Within r2SCAN+rVV10, a C₁₂H₂₄MgO₂(001) slab (space group No. 2) (top layer H, then H₂C, from the bulk band edges) is found to have an electron affinity of 0.20 eV.